Simulation summary

Q: What does PBEsol on HSE06 geometries give for La on Hf's site next to Si on Hf's site in monoclinic HfO2 (P21/c) (charge 0, spin 1/2, about C1 symmetry, nucleus: O with 1 O at 2.10 Å and 3 Hf at 2.11 to 2.17 Å, with the most spin) (remark: a lower, rearranged state exists)?
A: The isotropic ¹⁷O hyperfine coupling a is -51.2 MHz, the axial ¹⁷O hyperfine coupling b (A∥ = a + 2b) is -75.1 MHz, the quadrupole coupling eQVzz/h of ¹⁷O is -6.08 MHz and the net spin on the atom (in its Voronoi cell) is 0.470 electrons.

Task: estimate the binary-encounter-Bethe (BEB) theory on G0W0 levels//ωB97X-D3(BJ) result for gaseous InCl2Br (name: bromodichloroindium) (remark: not checked against measurements).
Answer: electron energy at the peak of the ionization cross section 70 eV

Task: estimate the r²SCAN result for an O atom (bonded to 2 In and 2 Ga at 1.86 to 2.23 Å) in In-Ga-Zn oxide (amorphous, 2:3:1 metal atomic ratio) (defect-free, melt-quenched sample 4) (remark: such values missed their lab check; a learned potential made the glass; the sign means little, as η is near 1).
Answer: quadrupole coupling C_Q of ¹⁷O 2.47 MHz and field-gradient asymmetry η 0.91

Q: What does HISS give for a W vacancy near the interface of amorphous HfO2 on monolayer WSe2 (3.2 Å into the monolayer WSe2 from interface 1, at a site bonded to 6 Se, Fermi level at the VBM of monolayer WSe2, against bcc W) (remark: one site in one model; the carrier is trapped on other atoms nearby; the defect moves or rebonds away from this site; a hybrid's energy for a metal is a doubtful reference; not checked against measurements)?
A: The formation energy (charge +1) is 4.78 eV and the formation energy (charge 0) is 5.57 eV.

Q: What does transition-state theory on HSE06-D3(BJ)//r²SCAN+rVV10 with a CCSD(T) cluster correction give for the etch step (*Si)SiF3 + Br(g) → *Si• + SiBrF3(g) (Br• breaking the last Si-Si back bond; once the site has reacted with 2 F2) on (2×1)-reconstructed Si(100) carrying one F on every dimer atom (1.18 nm² surface cell) (remark: this method missed its lab check on barriers; a barrierless path may exist; its electronic state is in doubt; semilocal DFT tends to lower or remove radicals' barriers; without the halogen atom's spin-orbit coupling)?
A: The log10 of the rate of crossing the barrier in s⁻¹ (from the gas at 1 Torr, per free site, 25 °C) is -5.2, the log10 of the rate of crossing the barrier in s⁻¹ (from the gas at 1 Torr, per free site, 250 °C) is -1.3 and the log10 of the rate of crossing the barrier in s⁻¹ (from the gas at 1 Torr, per free site, 600 °C) is 0.9.

Task: estimate the r²SCAN+rVV10 result for the band of the N-C stretch of CH3 bonded to N (mixed with the C-C stretch of CH3 bonded to C; 3 modes per cell) at the reacting site after the step Si-H* + Hf(NEtMe)4 → Si-Hf(NEtMe)3* + HNEtMe on Si₀.₅Ge₀.₅(100)-(2×1):H (one H bonded to each dimer atom) (cell area 1.2 nm²) (remark: not checked against measurements; one random arrangement of the alloy; the product may have lower forms).
Answer: infrared intensity (per cell, field normal to the surface) 8.6 km/mol

Task: estimate the GGA-PBEsol result for the band of the O-H stretch of OH bonded to Si (one mode per cell) at the reacting site before the step In-O-H* + HfCl4 → In-O-HfCl3* + HCl (earlier: InMe3 binds at O-H and loses Me as CH4, then H2O replaces the grafted group's Me with OH, releasing CH4 (twice)) on Q³ α-cristobalite SiO₂(101) surface (4.9 SiOH nm⁻²) (cell area 1.6 nm²).
Answer: mean length of the stretching bonds 0.978 Å

Q: What does r²SCAN give for Arᵢ in TiAl (titanium monoaluminide) (P4/mmm, No. 123) (argon pressure of 1 bar, provided no compound is formed) (remark: not checked against measurements; run without spin, though r2SCAN would give the crystal moments)?
A: The log10 of the solubility in Ar atoms per host atom (100 °C) is -122.5, the log10 of the solubility in Ar atoms per host atom (400 °C) is -71.1 and the log10 of the solubility in Ar atoms per host atom (800 °C) is -47.2.

Task: estimate the PBEsol on HSE06 geometries result for an O vacancy (charge +2; 2.0 Å into the amorphous HfO2 from the interface; nearest its centre are O at 2.2 Å, O at 2.2 Å and Hf at 2.3 Å) in a stack of a-HfO₂/a-InGa₃Zn₂O₈ stack (remark: atoms' shifts narrowly missed their lab check; one small model of the interface).
Answer: initial-state O 1s binding-energy shift caused by the defect (one atom 2.5 Å from the defect's centre, the highest in value of 3 sorts there) 0.68 eV, initial-state Hf 4f binding-energy shift caused by the defect (one atom 2.6 Å from the defect's centre) 0.71 eV, initial-state O 1s binding-energy shift caused by the defect (one atom 2.7 Å from the defect's centre) 0.08 eV, initial-state Ga 2p binding-energy shift caused by the defect (one atom 3.1 Å from the defect's centre) 0.22 eV, initial-state O 1s binding-energy shift caused by the defect (one atom 3.1 Å from the defect's centre) 0.14 eV and initial-state O 1s binding-energy shift caused by the defect (one atom 3.4 Å from the defect's centre) 0.20 eV

Task: estimate the HSE06 result for the C(O)–Ga(Hf) pair in HfZrO₄ (hafnium zirconate) (Pc, No. 7) (polar orthorhombic phase, Hf and Zr in alternate (001) planes, charge 0, spin 1/2, on the O site with 2 Hf and 1 Zr at a mean 2.11 Å, about C1 symmetry, nucleus: C with 1 O at 1.44 Å, 1 Ga at 1.90 Å and 1 Zr at 2.31 Å, part of the defect and with the most spin) (remark: this charge is never the stable one).
Answer: isotropic ¹³C hyperfine coupling a 92.5 MHz, axial ¹³C hyperfine coupling b (A∥ = a + 2b) 69.8 MHz, net spin on the atom (in its Voronoi cell) 0.760 electrons, net s spin on the atom (in its PAW sphere) 0.026 electrons and net p spin on the atom (in its PAW sphere) 0.376 electrons

Task: estimate the HSE06 result for the B(N)–Mg(B) pair in h-boron nitride (P6₃/mmc, No. 194) (at the measured lattice, charge +2, spin 1/2, about Cs symmetry, nucleus: B with 2 N at 1.42 to 1.48 Å, 2.9 Å from the atom with the most spin, mean of 2 alike) (remark: in a test radical the isotropic part was over 25% off the all-electron value).
Answer: principal ¹¹B hyperfine value (smallest in size) -3.25 MHz, principal ¹¹B hyperfine value (middle in size) -6.99 MHz, principal ¹¹B hyperfine value (largest in size) 9.80 MHz and core-polarization part of the isotropic ¹¹B hyperfine coupling -3.35 MHz

Q: What does LAK on r²SCAN geometries give for a Ga atom (with a share of the trapped electrons; neighbours O at 1.86, 1.90 and 1.93 Å; nearest metal Ga at 2.39 Å; 2.55 Å from the defect) at interstitial H (charge -1; as a hydroxyl; nearest metals Ga at 2.3 Å, Ga at 2.5 Å, Ga at 2.6 Å, Zn at 2.6 Å and In at 2.6 Å) in In-Ga-Zn oxide (amorphous, 2:1:2 metal atomic ratio) (remark: such values missed their lab check; a learned potential made the glass; metals trap two of the electrons, and in HSE06 such forms are almost never as stable as charge +1; includes a lasting rearrangement of the glass)?
A: The quadrupole coupling C_Q of ⁷¹Ga is 22.1 MHz and the field-gradient asymmetry η is 0.85.

Task: estimate the rev-vdW-DF2 result for the reaction MoO2(acac)2* → MoO2(CH3C(O)CHC(CH2)O)(acac)* + H* on Mo(111) (acac: acetylacetonate) (remark: this method puts whole depositions too far uphill).
Answer: reaction energy (each species adsorbed separately) -1.27 eV

Task: estimate the BEEF-vdW on rev-vdW-DF2 geometries result for an ordered monolayer of the phosphonic acid C18H39O3P (R-PO(OH)2 → RPO3* + H2, R = octadecyl) on bare Pt(111) (4.28 molecules per nm², 2 per cell) (remark: not checked against measurements).
Answer: reaction energy per molecule (from the uncoated surface and the gas, negative if favourable) -0.44 eV and work function of the uncoated surface 5.92 eV

Q: What does LDA give for rock-salt ZnS doped with 41.7 at.% Cd (cation basis) (relaxed lattice parameters and positions (zero stress), one Zn₂₈Cd₂₀S₄₈ SQS, no configurational averaging) (remark: not checked against measurements)?
A: The lattice constant a is 5.227 Å.

Q: What does r²SCAN+rVV10 give for the band of the Mo-O stretch of O bonded to Mo and two W (mixed with the symmetric W-O stretch of O bonded to Mo and two W; one mode per cell) at the reacting site before the step MoO2Cl* → MoO2* + Cl* (earlier: MoO2Cl2 dissociates at its bond to Cl) on W(110) with no preadsorbed species (cell area 1.1 nm²) (remark: not checked against measurements; other bonds also changed, which the equation doesn't show)?
A: The infrared intensity (per cell, field normal to the surface) is 0.0 km/mol.

Task: estimate the r²SCAN result for Be migration by the interstitial mechanism in HfSiO4 (I41/amd) (path: the lowest for long-range travel along one line, charge +2) (remark: not checked against measurements).
Answer: lowest principal value of the saddle's elastic dipole less the ground state's orientation average (positive if it expands the crystal) -3.0 eV, middle principal value of the saddle's elastic dipole less the ground state's orientation average (positive if it expands the crystal) 0.8 eV and highest principal value of the saddle's elastic dipole less the ground state's orientation average (positive if it expands the crystal) 4.2 eV

Q: What does r²SCAN+rVV10 give for interstitial Al in Mg3CdTe4 (P-43m) (an ordered alloy)?
A: The Bader charge of the Al atom (defect charge +3) is 2.01 e, the Bader charge of the Al atom (defect charge +1) is 0.42 e, the Bader charge of the Al atom (defect charge 0) is 0.43 e and the Bader charge of the Al atom (defect charge -1) is 0.50 e.

Task: estimate the HSE06 ΔSCF on r²SCAN geometries result for the Cu(Ga)–Liᵢ pair in ZB gallium monoarsenide (charge -1, atom: Li with 1 Cu at 2.38 Å, 3 Ga at 2.64 Å and 6 As at 2.69 to 2.91 Å, part of the defect) (remark: such values missed their lab check, which had only other elements; one k-point can split like atoms by about 0.3 eV).
Answer: core-level Li 1s binding-energy shift (relative to Li on Ga's site at charge -2) 2.48 eV

Task: estimate the RPBE on r²SCAN geometries result for vacancy-assisted Mo migration in IrAl (Pm3̄m, No. 221) (substitutional on the Al site, paired with V_Al) (remark: the same calculation in r2SCAN missed its lab check).
Answer: activation energy of diffusion at a fixed vacancy concentration 3.05 eV

Q: What does B2GP-PLYP-D3(BJ)//ωB97X-D3(BJ) give for the gas-phase dissociation SbCl3(py) → SbCl2(py) + Cl (py: pyridine) (remark: not checked against measurements)?
A: The bond dissociation energy at 0 K is 3.44 eV.

Task: estimate the RPBE//r²SCAN+rVV10 result for the reaction Br* + H* → HBr (ligand's removal by adsorbed hydrogen; following HBr → Br* + H*) on bare Cu(111) facet (0.88 nm² surface cell) (remark: not checked against measurements).
Answer: reaction energy (to the separated products) 0.93 eV

Task: estimate the GGA-PBEsol result for GB diffusion of Cu in the Σ5 (210)[001] symmetric tilt GB of fcc Ir (remark: the same calculation in r2SCAN missed its lab check).
Answer: segregation energy from its most stable site in bulk Ir (negative if bound) -0.20 eV

Q: What does PBEsol on HSE06 geometries give for Tc(Zr) in monoclinic zirconium(IV) oxide (P2₁/c, No. 14) (charge -1, spin 1, about C1 symmetry, nucleus: Zr with 7 O at 2.05 to 2.27 Å, 3.18 Å from the atom with the most spin) (remark: hardly checked against measurements for such a metal; the isotropic part lacks core polarization)?
A: The axial ⁹¹Zr hyperfine coupling b (A∥ = a + 2b) is -0.52 MHz.

Task: estimate the HSE06 ΔSCF on r²SCAN+rVV10 geometries result for an F atom (bonded to Mo, and to Mg of the surface; one of 4 alike) of intact adsorbed MoF6 on bare MgO(100) (coverage 0.71 per nm²) (remark: not checked against measurements; a bond of the surface opens; less sure, as electrons probably drifted into a level that the hole pulls down).
Answer: core-level F 1s binding-energy shift (relative to F bonded to Mo in gaseous MoF6) -3.18 eV

Q: What does DD-r²SCAN give for the Al(Sc)–Zr(Sc) pair in cubic scandium sesquioxide (most stable geometry for each charge state) (remark: not checked against measurements)?
A: The relaxation volume (charge 0) is -5.3 Å³.

Q: What does r²SCAN+rVV10 on rescaled r²SCAN geometries give for interstitial H (Hᵢ) diffusion in Nb₄N₃ (I4/mmm, No. 139) (remark: not checked against measurements; a lower path may have been missed)?
A: The migration barrier for diffusion in three dimensions (without zero-point energy) is 3.45 eV and the migration barrier for diffusion in three dimensions (with zero-point energy from r2SCAN) is 3.57 eV.

Task: estimate the LAK on r²SCAN geometries result for an O atom (bonded to 4 Zn; 3.81 Å from the defect) at an O vacancy (charge 0; the missing O was bonded to 1 Ga and 3 Zn; nearest metals Zn at 1.5 Å, Ga at 2.2 Å, Zn at 2.4 Å, Zn at 2.6 Å and Ga at 3.1 Å) in In-Ga-Zn oxide (amorphous, 1:3:6 metal atomic ratio) (remark: such values missed their lab check; a learned potential made the glass; it may ionize in a larger cell).
Answer: quadrupole coupling C_Q of ¹⁷O 2.11 MHz

Q: What does TASK give for O interstitial near the interface between Al₂O₃ and Ga-terminated GaAs(001) (1.0 Å into the amorphous Al2O3 from interface 2, the lower cation-terminated (001) face of GaAs against Al2O3, bonded to 1 Al + 2 Ga at charge +2, bonded to 1 Al + 2 Ga at charge -2) (remark: one site in one model; shallow levels aren't counted; includes a wider rearrangement of the stack; the defect moves or rebonds away from this site; its depth differs with its charge)?
A: The stable charge with the Fermi level at the VBM of GaAs is 2 e and the stable charge with the Fermi level at the CBM of GaAs is -2 e.

Q: What does HISS give for a near-interface O dangling bond (one Si back-bond) for SiO₂ on Si₀.₇₅Ge₀.₂₅(110) biaxially strained to the Si lattice constant (5.7 Å into the amorphous SiO2 from interface 1, total charge 0, reaction: O-H + H′2 → O-H′ + HH′) (remark: one path at one site in one model; the same calculation in HSE06 missed its lab check)?
A: The energy of the initial state relative to the neutral passivated site alone and H2 in the gas is 0.06 eV, the energy of the transition state relative to the neutral passivated site alone and H2 in the gas is 3.05 eV and the energy of the final state relative to the neutral passivated site alone and H2 in the gas is 0.06 eV.

Task: estimate the r²SCAN+rVV10 result for the etch step (*Ge)2(*GeH)Ge• + CF3I(g) → (*Ge)2(*GeH)GeI + CF3(g) (the dangling bond taking I from CF3I) on H/Ge(100)-(2×1) with H-Ge-Ge-H dimers (1.28 nm² surface cell) (remark: its k-points omit Γ, so the gap may be too wide).
Answer: highest occupied level of the slab (before the step, relative to vacuum) -4.93 eV, lowest unoccupied level of the slab (before the step, relative to vacuum) -4.20 eV, highest occupied level of the slab (after the step, with any gaseous product gone, relative to vacuum) -5.19 eV and lowest unoccupied level of the slab (after the step, with any gaseous product gone, relative to vacuum) -3.80 eV

Task: estimate the optB88-vdW on rev-vdW-DF2 geometries result for an ordered monolayer of the amine C10H6F17N (R-NH2 → RNH2*, R = 1H,1H,2H,2H-perfluorodecyl) on bare WC(0001), ending in W (packing density 2.73 molecules/nm², 1 per supercell) (remark: this kind of calculation missed its lab check; such changes were mostly too negative; noisy by about 0.05 eV).
Answer: change in work function on coating -1.22 eV